monoclinic ordered HfSnS<sub>1.5</sub>Te<sub>2.5</sub> (Pm)
functional: PBE+D3(BJ)
density of states within about 0.4 eV of the Fermi energy: 0.336 states/eV per atom

monoclinic ordered Co<sub>2</sub>Hf<sub>0.5</sub>Zr<sub>0.5</sub>Si<sub>2</sub> (C2/m), (010) slab, 3.7 Å thick
functional: r2SCAN+rVV10
work function Φ: 4.77 eV

hexagonal Na<sub>2</sub>ZnTaO<sub>4</sub> (P-6m2)
functional: DFT (r2SCAN)
lattice parameter a: 3.517 Å

trigonal hafnium(IV) telluride (P-3m1), neutral F at an interstitial site, supercell size: 27 atoms, chemical potential limit: Hf-rich
functional: PBE+D3(BJ)
defect formation energy: -1.96 eV

rhombohedral BiSbSe<sub>2</sub>Te (R3m), two-dimensional structure, number of layers: 2
functional: hybrid DFT (HSE06)
remark: doubtful
electron affinity: 5.18 eV

tetragonal Al<sub>3</sub>Sb<sub>2</sub>P (I-4m2)
functional: DFT (PBE)
volume: 26.8 Å³ per atom

tetragonal AISe
functional: DFT (LDA)
heat of formation: -0.36 eV atom⁻¹
experiment: formation enthalpy -241.8 kJ/mol

NaMnP (P4/nmm), (100) surface, 7.4 Å film
functional: DFT (r2SCAN)
density of states within about 0.2 eV of the Fermi energy: 0.451 states/eV per atom
spin polarization P close to the Fermi level: 2.21 %
largest local magnetic moment (spin contribution): 2.943 μ_B

As2S3 (P21/c), sheet, 2 layers
functional: r2SCAN+rVV10
valence band maximum below the vacuum level: 5.95 eV

orthorhombic hafnium germanate (Cmmm), (100) slab, 13.0 Å thick
functional: DFT (PBEsol)
average nearest-neighbor distance: 1.913 Å
z<sub>max</sub> − z<sub>min</sub> of the slab's atomic positions: 12.67 Å
shortest interatomic distance: 1.800 Å

trigonal SnSi<sub>2</sub>CGe<sub>2</sub> (P3m1)
functional: WC
calculated ε(lowest unoccupied) − ε(highest occupied): 0.000 eV

rhombohedral SnBiSbTe<sub>4</sub> (R3m), neutral Sn on the Bi site, supercell size: 28 atoms, reference: pure elements
functional: rev-vdW-DF2
defect formation energy: -0.01 eV

trigonal Au<sub>3</sub>Mg<sub>2</sub> (P-3m1), (0001) slab, 16.8 Å thick
functional: LDA (VWN)
remark: doubtful
density of states within about 0.2 eV of the Fermi energy: 0.376 states/eV per atom

orthorhombic SnSSe (Imma), (110) slab, 10.6 Å thick
functional: DFT (LDA)
electron affinity: 5.53 eV

1T-CrTe2 (P-3m1), sheet, 2 layers
functional: RPBE
work function Φ: 4.97 eV

Li2AgCd, (100) film, about 11 Å thick ({110} on the underlying cubic axes)
functional: DFT (LDA)
remark: doubtful
density of states within about 0.2 eV of the Fermi energy: 0.399 states/eV per atom